{"compound": "rhombohedral Sc2In2S", "space_group": "R-3m", "method": "r2SCAN+rVV10", "calculated density [g cm⁻³]": 5.24, "signed distance to the hull of all other phases (positive above) [meV/atom]": 116, "atomization energy per atom [eV/atom]": 4.40, "density of states at the Fermi level [per eV per atom]": 0.55}
{"compound": "ScZr5N4", "space_group": "C2/m", "method": "r²SCAN", "shear modulus G [GPa]": 103, "modulus of elasticity [GPa]": 259}
{"compound": "orthorhombic LiLaNd3AlO8", "space_group": "Amm2", "method": "r²SCAN", "enthalpy of formation [eV/atom]": -3.44}
{"compound": "tetragonal Sm5NiBi2", "space_group": "I4/mcm", "method": "r²SCAN", "calculated density [g cm⁻³]": 8.73, "signed distance to the hull of all other phases (positive above) [meV/atom]": 71, "density of states at the Fermi level [per eV per atom]": 0.69}
{"compound": "NaPd6Ag", "space_group": "P63/mmc", "method": "r²SCAN", "shear modulus G [GPa]": 42, "modulus of elasticity [GPa]": 115}
{"compound": "tetragonal Ni17AgSn4Se4", "space_group": "P4mm", "method": "r²SCAN", "Wulff-averaged surface energy [J/m^2]": 0.81, "dominant facet family's share of the equilibrium crystal shape (ECS) area [%]": 59, "flatness of the minimum-surface-energy crystal shape": 2.87, "elongation of the equilibrium crystal habit": 1, "equilibrium morphology sphericity": 0.76, "5 nm particle formation energy [eV/atom]": -0.061}
{"compound": "cubic MoN2", "space_group": "Fd-3m", "method": "r2SCAN+rVV10", "theoretical energy gap [eV]": 0.39}
{"compound": "orthorhombic Li2BeGeS4", "space_group": "Pmn2_1", "method": "HSEsol", "mean atomic volume [Å3/atom]": 17.9}
{"compound": "monoclinic Zn2Ti3O8", "space_group": "P2_1/c", "method": "r²SCAN", "mean atomic volume [Å3/atom]": 10.2}
{"compound": "α-PbO2-type TiO2", "method": "r2SCAN+rVV10", "enthalpy of formation [eV/atom]": -3.38, "experiment": "TiO2 (phase not stated): formation enthalpy = -939.7 kJ/mol (298.15 K)"}
{"compound": "trigonal Mg15Te4Se11", "space_group": "P3m1", "system": "(11-20) face", "method": "r²SCAN", "VBM depth below vacuum [eV]": 5.78}
{"compound": "tetragonal W3Sb", "space_group": "P4/nmm", "method": "r²SCAN", "shear modulus G [GPa]": 59, "modulus of elasticity [GPa]": 150}